According to EAM (force field), AgCu9 (Cmmm) has a modulus of rigidity (Hill average) of 46.79 GPa, an E_VRH of 126.5 GPa, a polycrystalline Poisson's ratio ν (Hill average) of 0.352, a speed of sound (longitudinal, polycrystalline) of 4.740 km s⁻¹, a polycrystalline shear wave velocity of 2.268 km s⁻¹ and an elastic Debye temperature θD of 328.0 K.
According to DFT-PBEsol, a (110) film of MgZrPd2 (about 9 Å thick, with Zn for the outermost Mg) has a mean NN distance of 2.689 angstrom, an out-of-plane distance between the outermost atoms of 6.658 angstrom and a nearest-neighbour distance from a substitution site to the rest of the slab of 2.731 angstrom.
According to r2SCAN+SOC, a Hg-for-In substitution in La2InBi5 (Cmmm) (1 in 4) has a D(E) averaged from about 0.4 eV below to about 0.4 eV above EF of 0.611 states/eV per atom.
At the HISS level, V2CrMn (Fm-3m) shows a D(E) averaged from about 0.2 eV below to about 0.2 eV above EF of 0.623 states/eV per atom and an average Fermi velocity of 4.851 10⁵ m/s.
At the DFT-PBEsol level, the neutral In vacancy (site 1 of 2) in ordered In0.625Ga0.375Te (I4/mmm) (32-atom cell, from the pure elements) shows an energy of formation of 0.6 eV.
According to DFT-HSE06, a neutral Pd-on-Sn antisite in PdSn2 (Fm-3m) (24-atom cell) (remark: doubtful) has a D(E) averaged from about 0.4 eV below to about 0.4 eV above EF of 0.379 states/eV per atom.
According to DFT-PBEsol, ZrPt6Zn5 (Cmmm) has a minimum optical phonon frequency ω_min at the Γ point (imaginary modes negative) of 68.33 cm⁻¹.
According to DFT-HSE06, a neutral Ru vacancy (site 1 of 3) in Sc4Ru3Pd (P4/mmm) (32-atom cell, from the pure elements) (remark: doubtful: it includes the strain energy of another functional's geometry) has an energy of formation of 2.4 eV.